First-principles data

Calculations on Pd4CuSn (C2/m) with PET-MAD-S 1.6 (machine-learned potential) yield a Voigt–Reuss–Hill shear modulus of 38.36 GPa, a polycrystalline Young's modulus (Hill) of 105.3 GPa, a VRH Poisson's ratio of 0.373, a speed of sound (longitudinal, polycrystalline) of 4.154 km s⁻¹, a S-wave velocity of the polycrystalline material of 1.869 km s⁻¹ and a ΘD (elastic) of 252.7 K. With GGA-PBEsol, we obtain for HgZn₄STe₄ (R3m) a Voigt–Reuss–Hill shear modulus of 20.83 GPa, a polycrystalline Young's modulus (Hill) of 54.95 GPa, a second-order elastic constant C11 of 79.65 GPa, a second-order elastic constant C12 of 35.28 GPa, a second-order elastic constant C13 of 32.42 GPa and a second-order elastic constant C33 of 96.41 GPa. Calculations on Hf₄MoPd (P4/mmm) with MACE-MPA-0 (machine-learned potential) yield a Voigt–Reuss–Hill shear modulus of 41.41 GPa, a polycrystalline Young's modulus (Hill) of 112.5 GPa, a second-order elastic constant C11 of 177.6 GPa, a second-order elastic constant C12 of 93.85 GPa, a second-order elastic constant C13 of 116.1 GPa and a second-order elastic constant C33 of 192.3 GPa. Calculations on AlSI (Pmn21) with r2SCAN+D3(BJ) yield a Voigt–Reuss–Hill shear modulus of 12.70 GPa and a polycrystalline Young's modulus (Hill) of 30.89 GPa. With Stillinger-Weber (force field), we obtain for ordered Cd₀.₄Hg₀.₆Te (Imm2) a Voigt–Reuss–Hill shear modulus of 16.49 GPa, a polycrystalline Young's modulus (Hill) of 43.80 GPa, a VRH Poisson's ratio of 0.328, a speed of sound (longitudinal, polycrystalline) of 2.993 km s⁻¹, a S-wave velocity of the polycrystalline material of 1.514 km s⁻¹ and a ΘD (elastic) of 156.3 K. With PET-MAD-S 1.6 (machine-learned potential), we obtain for CuAgSb₂S₄ (Pmn2₁) a Voigt–Reuss–Hill shear modulus of 18.34 GPa, a polycrystalline Young's modulus (Hill) of 47.33 GPa, an ω_max(Γ) of the simulation cell of 331.0 cm^-1, a mixing enthalpy with respect to Pnma CuSbS₂ and Pnma AgSbS₂ of 5.538 meV per atom, a VRH Poisson's ratio of 0.291 and a speed of sound (longitudinal, polycrystalline) of 3.515 km s⁻¹. With PET-OMAD-S (machine-learned potential), we obtain for Pd₃InSn₂ (Cmcm) a Voigt–Reuss–Hill shear modulus of 18.54 GPa, a polycrystalline Young's modulus (Hill) of 52.62 GPa, a VRH Poisson's ratio of 0.419, a speed of sound (longitudinal, polycrystalline) of 3.770 km s⁻¹, a S-wave velocity of the polycrystalline material of 1.404 km s⁻¹ and a ΘD (elastic) of 175.5 K. With PET-MAD-S 1.6 (machine-learned potential), we obtain for ZnCd₂In₃P₃Se₃ (Cm) a Voigt–Reuss–Hill shear modulus of 24.42 GPa, a polycrystalline Young's modulus (Hill) of 64.28 GPa, an ω_max(Γ) of the simulation cell of 340.4 cm^-1, a mixing enthalpy with respect to R3m CdInPSe and R3m ZnInPSe of -1.676 meV per atom, a VRH Poisson's ratio of 0.316 and a speed of sound (longitudinal, polycrystalline) of 4.220 km s⁻¹. Calculations on RbNa₂Au₃Sb₂ (R3̄m) with GGA-PBEsol yield a Voigt–Reuss–Hill shear modulus of 15.48 GPa, a polycrystalline Young's modulus (Hill) of 39.25 GPa, a second-order elastic constant C11 of 48.60 GPa, a second-order elastic constant C12 of 23.03 GPa, a second-order elastic constant C13 of 18.48 GPa and a second-order elastic constant C33 of 39.06 GPa. Calculations on LaRh₄In₆ (I4̄2m) with PET-MAD-S 1.6 (machine-learned potential) yield a Voigt–Reuss–Hill shear modulus of 39.52 GPa, a polycrystalline Young's modulus (Hill) of 105.3 GPa, a second-order elastic constant C11 of 165.9 GPa, a second-order elastic constant C12 of 63.96 GPa, a second-order elastic constant C13 of 73.02 GPa and a second-order elastic constant C33 of 188.6 GPa. Calculations on Fr₂ZnCdSbAs (Cm) with PET-MAD-S 1.6 (machine-learned potential) yield a Voigt–Reuss–Hill shear modulus of 13.73 GPa, a polycrystalline Young's modulus (Hill) of 34.96 GPa, an ω_max(Γ) of the simulation cell of 213.0 cm^-1, a mixing enthalpy with respect to P6̄m2 Fr₂ZnCdAs₂ and P6̄m2 Fr₂ZnCdSb₂ of 4.044 meV per atom, a VRH Poisson's ratio of 0.273 and a speed of sound (longitudinal, polycrystalline) of 2.684 km s⁻¹. With MACE-MPA-0 (machine-learned potential), we obtain for Y4Zr2As5P (Cm) a Voigt–Reuss–Hill shear modulus of 59.78 GPa, a polycrystalline Young's modulus (Hill) of 147.2 GPa, an ω_max(Γ) of the simulation cell of 280.0 cm^-1, a VRH Poisson's ratio of 0.231, a speed of sound (longitudinal, polycrystalline) of 5.451 km s⁻¹ and a S-wave velocity of the polycrystalline material of 3.224 km s⁻¹.